Br-terminated Si(111) (one Br per surface Si atom), etch step (*Si)3SiBr + H2O(g) → (*Si)2SiBr(OH) + *SiH (H2O breaking the Si-Si back bond), periodic slab with a lateral area of 1.15 nm² by HSE06-D3(BJ)//r²SCAN+rVV10 with a ωB97M-V cluster correction (remark: not checked against measurements) -> energy of adsorption before reaction (negative = favourable) -0.06 eV, E(product) − E(separated reactants) 0.68 eV
gas-phase electron–NHBr collision process yielding the NH⁺ fragment ion, a neutral Br atom and 2 free electrons by CCSD(T)//ωB97X-D3(BJ) (remark: not checked against measurements; a ground state's spin is unsure; spin-contaminated) -> thermodynamic energy threshold E$_{thr}$ at 0 K 15.58 eV
tetragonal (P42/nmc) ZrO2 with Sc on 18.8% of the cation sites and compensating vacancies on 4.69% of the O sites, stress-free, one quasi-random Zr26Sc6O61 cell by DFT (PBEsol) (remark: not checked against measurements) -> ε$_∞$ (mean) 5.43
gaseous tetraisopropoxohafnium (Hf(OiPr)4), O atom (bonded to C and Hf; one of 4 alike), one molecule in free space by r²SCAN+rVV10 -> O-C bond distance 1.40 Å, O-Hf bond distance 1.92 Å
fcc rhodium(111) electrodes sandwiching roughly 10 Å of melt-quenched TiN, most stable of 3 small samples, bottom-up order, parallel close-packed rows, the two leads twinned by r2SCAN meta-GGA (remark: a learned potential made the glass; the film is partly ordered) -> net Bader charge per unit area of the lower Rh -6.0 e/nm², total Bader net charge of the TiN divided by cross-sectional area 10.0 e/nm², Bader charge transfer per unit area, top Rh (positive when this Rh donates electrons) -4.0 e/nm²
hexagonal cobalt metal [P6$_3$/mmc], free-standing wire, 0.45 nm across and running along [0001],, 6 atoms per unit cell by r²SCAN on rescaled PBEsol geometries (remark: a lower magnetic state may have been missed) -> Fermi-level DOS per atom 0.405 states/(eV atom)
C in place of one W atom 5.1 Å below the Si-terminated tetragonal WSi2(112) surface, C relaxes off the site by r²SCAN+rVV10 on rescaled rev-vdW-DF2 geometries (remark: the same calculation in rev-vdW-DF2 missed its lab check on pure metals; metastable, as a structure with a displaced host atom lies lower) -> ΔE$_{sub}$ for C replacing W, with μ(C) = E(CH$_4$, gas) − 2 E(H$_2$, gas) and μ(W) = E(solid W) per atom 6.86 eV
CoSi$_2$(111) surface reaction SiH$_3$N(C(CH$_3$)(NCH(CH$_3$)$_2$))(CH(CH$_3$)$_2$) → iPr-amd + SiH$_3$ (Si termination, all species adsorbed), iPr-amd: N,N'-diisopropylacetamidinate by optB88-vdW//rev-vdW-DF2 (remark: the same calculation in rev-vdW-DF2 missed its lab check) -> E$_{TS}$ − E$_{IS}$, with the adsorbed reactant as initial state 0.79 eV, energy of the activated complex relative to the reactant in the gas phase -0.31 eV
InGaZnO4 [P2/m], Al on Zn's site next to N on O's site, Ga and Zn ordered in rows, charge +1, spin 1/2, on the O site with 2 Ga and 2 Zn at a mean 2.03 Å, about Cs symmetry, nucleus: Al with 4 O at 1.79 to 2.22 Å and 1 N at 1.91 Å, part of the defect, 1.91 Å from the atom with the most spin by HSE06 hybrid DFT (remark: the isotropic part lacks core polarization) -> smallest-magnitude principal value of the ²⁷Al hyperfine tensor -31.2 MHz, intermediate-magnitude principal value of the ²⁷Al hyperfine tensor -33.9 MHz, principal ²⁷Al hyperfine coupling of largest magnitude -33.9 MHz
In$_2$O$_3$ in the amorphous state, O atom (bonded to 3 In; to 4 In without the defect; 2.99 Å from the defect) at an O vacancy holding one H (charge +1; as H on metal; the missing O was bonded to 4 In; nearest metals In at 2.2 Å, In at 2.2 Å, In at 2.4 Å, In at 2.6 Å and In at 3.6 Å) by HSE06 on r²SCAN geometries (remark: such values missed their lab check; a learned potential made the glass; includes a lasting rearrangement of the glass) -> nuclear quadrupole coupling constant C_Q of ¹⁷O 5.79 MHz
CH3CNCH3 adsorbed on Al/Rh-terminated RhAl(110) by rev-vdW-DF2 (remark: this method missed its lab check) -> formation energy (gas-phase references: CH$_4$, NH$_3$, H$_2$) 2.33 eV
rocksalt (RS) GaN supercell with substitutional doping of 2.08 Zn per 100 cations and 2.08 O per 100 anions, relaxed lattice parameters and positions (zero stress), one Ga$_{47}$ZnN$_{47}$O SQS, no configurational averaging by r2SCAN meta-GGA (remark: the same calculation in r2SCAN+rVV10 missed its lab check) -> energy relative to the wurtzite-type (B4) structure 925.2 meV per formula unit
alpha-quartz SiO2 [P3221], As on Si's site next to C on Si's site, charge +1, atom: C with 3 O at 1.28 to 1.29 Å, part of the defect by r2SCAN meta-GGA -> C Bader charge q (ground state) 2.42 e
C2H2 adsorbed on Mo(110) precovered with 10.7 O per nm², 1.12 nm² cell by rev-vdW-DF2 (remark: the layer has a lower arrangement that the search missed) -> closest C(ads)–Mo(surf) contact 2.15 Å, carbon–hydrogen bond length in the adsorbate 1.10 Å, internal C-C bond length of the adsorbate 1.40 Å
Hf5Pd9P7 [Amm2], r2SCAN structure, axes a < c < b by LAK + Boltzmann transport with a constant relaxation time (remark: the same calculation in r2SCAN missed its lab check on Hall coefficients for a constant mean free path; so anisotropic that a polycrystal's value can lie far from the mean) -> ordinary R$_H$ at 295 K (H ∥ a, low-field limit, negative if electron-like) -15.0 ×10⁻¹⁰ m³/C, ordinary Hall coefficient R$_0$ at 295 K in a weak field parallel to b (negative for electron-like carriers) -0.599 ×10⁻¹⁰ m³/C, normal Hall coefficient at 295 K in a weak magnetic field parallel to c (negative for n-type conduction) 24.2 ×10⁻¹⁰ m³/C, directionally averaged low-field Hall coefficient R$_0$ at T = 295 K 2.88 ×10⁻¹⁰ m³/C
amorphous In-Ga-Zn oxide (In:Ga:Zn = 2:1:1), Zn atom (bonded to 5 O; to 4 O without the defect; 2.45 Å from the defect) at interstitial H (charge +1; as a hydroxyl; nearest metals Zn at 2.5 Å, Ga at 2.5 Å, In at 2.6 Å, Ga at 2.7 Å and In at 2.8 Å) by LAK on r²SCAN geometries (remark: such values missed their lab check; a learned potential made the glass) -> nuclear quadrupole coupling constant C_Q of ⁶⁷Zn -33.2 MHz